Calculated properties

Task: estimate the r2SCAN+D3(BJ)-ATM result for neutral Va_In in Ti9ZnIn2 [P4/mmm] (vs. pure elements, 24 atoms/cell).
Answer: formation energy E_f 3.9 eV

Q: What does DFT-PBEsol give for neutral Ba_i in Ba2Pd3AgSb4 [P-4m2] (vs. pure elements, 30 atoms/cell)?
A: The formation energy E_f is 3.3 eV.